Simulation summary

| formula | space group | method | result |
|---|---|---|---|
| MnSiB | P21/m | r2SCAN meta-GGA | elastic constant C44 208 GPa; elastic constant C55 187 GPa; elastic constant C66 155 GPa; elastic constant C15 -17.0 GPa; elastic constant C25 0.6 GPa; elastic constant C35 -9.2 GPa |
| Ti5MnGa2 | I4/mmm | r2SCAN meta-GGA | real part of the dielectric function at 633 nm 5.4; Im(ε) at 633 nm 23 |